Calculated properties

Q: What does r²SCAN on r²SCAN+rVV10 geometries give for a surface Ru atom (bonded to 9 Ru, and to F of the adsorbate; level with the adsorbate-free surface's top heavy atom) beside intact adsorbed SiMe3F on adsorbate-free Ru (0001) facet (coverage = 0.99/nm2) (remark: at best metastable, as a reacted form is lower)?
A: The Bader charge of Ru (ground state) is 0.09 e and the Bader charge of Ru (with the core hole, counting its charge) is -0.19 e.

Q: What does rev-vdW-DF2 give for an ordered monolayer of the carboxylic acid C13H10O2 (R-COOH → RCOO* + ½ H2, R = biphenyl-4-yl) on Mo(110) (clean surface) (3.58 × 10¹⁴ molecules/cm², 1 per cell) (remark: this kind of calculation missed its lab check; such changes were mostly too negative; a carboxylate has bent over, and binds through its carbon too)?
A: The change in work function on coating is -0.80 eV.

Q: What does ωB97M-V//r²SCAN+rVV10 give for the ligand transfer F* + AlCl(CH3)2 → Cl* + AlF(CH3)2, which hands Cl to a top Hf atom (originally bonded to 5 F and 3 O; already with 1 Cl in place of as many F) on fluorinated monoclinic HfO2(-111), with 18.3 F per nm² (1.31 nm² cell) (remark: not checked against measurements; the starting surface has a lower form; the surface is metastable, as it has a lower form)?
A: The adsorption energy before reaction (negative if bound) is -1.48 eV and the reaction energy (from the separated reactants to the adsorbed products, before desorption) is -0.92 eV.

Task: estimate the DFT-r2SCAN result for a Zn atom (bonded to 4 O; 3.14 Å from the defect) at an O vacancy holding one H (charge -1; as H on metal; the missing O was bonded to 2 In and 2 Zn; nearest metals In at 1.7 Å, Zn at 1.8 Å, In at 2.1 Å, Zn at 2.3 Å and Ga at 3.4 Å) in a-InGaZnO₄ (low density, 5.24 g/cc) (remark: such values missed their lab check; a learned potential made the glass; it may ionize in a larger cell; metals trap two of the electrons, and in HSE06 such forms are almost never as stable as charge +1).
Answer: quadrupole coupling C_Q of ⁶⁷Zn -23.8 MHz and field-gradient asymmetry η 0.26